| Compound | Space group | System | Method | Remark | Result |
|---|---|---|---|---|---|
| L12 Ni<sub>3</sub>Fe (111) surface | Pm-3m | 10.2 Å film | vdW-DF-C09 | - | D(E) averaged from about 0.2 eV below to about 0.2 eV above E<sub>F</sub> 0.867 states/eV per atom; spin polarisation near the Fermi level -62.19 %; maximum spin magnetic moment on a single atom 2.923 μ_B |
| Ru | - | (10-10) surface slab, about 12 Å thick, with Ir for the outermost Ru | PBE | - | D(E) averaged from about 0.2 eV below to about 0.2 eV above E<sub>F</sub> 1.094 states/eV per atom |
| trigonal Hf1 N3 Nb1 Zr1 | P3m1 | - | PBE | - | D(E) averaged from about 0.2 eV below to about 0.2 eV above E<sub>F</sub> 0.367 states/eV per atom |
| tetragonal Hg1 In2 (100) surface | I4/mmm | 8.6 Å film | PBEsol | - | D(E) averaged from about 0.2 eV below to about 0.2 eV above E<sub>F</sub> 0.435 states/eV per atom |
| cubic Ga1 Li2 Rh1 | F-43m | - | PBE | - | D(E) averaged from about 0.2 eV below to about 0.2 eV above E<sub>F</sub> 0.328 states/eV per atom; ⟨v<sub>F</sub>⟩ 7.814 10⁵ m/s |
| Al3Sn | I4/mmm | - | PBEsol | - | D(E) averaged from about 0.2 eV below to about 0.2 eV above E<sub>F</sub> 0.422 states/eV per atom; ⟨v<sub>F</sub>⟩ 13.25 10⁵ m/s |
| Fe4B3 | C2/c | (001) surface, 11.2 Å film | PBE | - | D(E) averaged from about 0.2 eV below to about 0.2 eV above E<sub>F</sub> 0.639 states/eV per atom; spin polarisation near the Fermi level -39.53 %; maximum spin magnetic moment on a single atom 2.295 μ_B |
| TaHgS2 | R-3m | (11-20) surface, 5.0 Å film | PBEsol | - | D(E) averaged from about 0.2 eV below to about 0.2 eV above E<sub>F</sub> 0.263 states/eV per atom |
| Hf4PtCd | C2/m | (100) surface, 5.8 Å film | PBE | - | D(E) averaged from about 0.2 eV below to about 0.2 eV above E<sub>F</sub> 2.126 states/eV per atom |
| γ''-FeN (110) surface | - | 10.5 Å film | vdW-DF-cx | doubtful | D(E) averaged from about 0.2 eV below to about 0.2 eV above E<sub>F</sub> 0.813 states/eV per atom |
| Si1 Ti1 | - | (010) surface slab, about 12 Å thick | PW91 | - | D(E) averaged from about 0.2 eV below to about 0.2 eV above E<sub>F</sub> 0.689 states/eV per atom |
| Ni1 Pt1 Zn2 | - | (110) surface slab, about 9 Å thick ({101} on the underlying tetragonal axes) | r2SCAN | - | D(E) averaged from about 0.2 eV below to about 0.2 eV above E<sub>F</sub> 0.379 states/eV per atom |
| Cu3Ti-type Cu<sub>3</sub>Sn | - | - | r2SCAN | - | D(E) averaged from about 0.2 eV below to about 0.2 eV above E<sub>F</sub> 0.249 states/eV per atom |
| hexagonal Al1 Ba1 Si1 | P-6m2 | - | SCAN | - | D(E) averaged from about 0.2 eV below to about 0.2 eV above E<sub>F</sub> 0.474 states/eV per atom; ⟨v<sub>F</sub>⟩ 4.892 10⁵ m/s |
| monoclinic Fe2 Ni1 Pt3 (001) surface | P2/m | 19.8 Å film | PBE | - | D(E) averaged from about 0.2 eV below to about 0.2 eV above E<sub>F</sub> 1.028 states/eV per atom; spin polarisation near the Fermi level -58.55 %; maximum spin magnetic moment on a single atom 3.123 μ_B |
| B1 HfN | - | - | PBE | - | D(E) averaged from about 0.2 eV below to about 0.2 eV above E<sub>F</sub> 0.316 states/eV per atom; ⟨v<sub>F</sub>⟩ 10.58 10⁵ m/s |